| Compound | Symmetry | Functional | Formation energy per atom [eV/atom] |
|---|---|---|---|
| Sr$_{2}$Mg$_{3}$CdAs$_{4}$ | P3m1 | r2SCAN+rVV10 | -1.1 |
| CaI$_{2}$·H$_{2}$O | Imm2 | DFT (r2SCAN) | -1.4 |
| calcite-type CrBO$_{3}$ | - | r2SCAN+U+rVV10 | -2.6 |
| SrTeO$_{3}$ | R3c | DFT (r2SCAN) | -2.0 |
| SrCaPb4Sn2 | P4/mmm | DFT (r2SCAN) | -0.4 |
| LuScAl2O6 | P-3m1 | DFT (r2SCAN) | -3.5 |
| ThTcBN | P4/nmm | DFT (r2SCAN) | -1.0 |
| Ta2Co | I4/mcm | r2SCAN+rVV10 | -0.2 |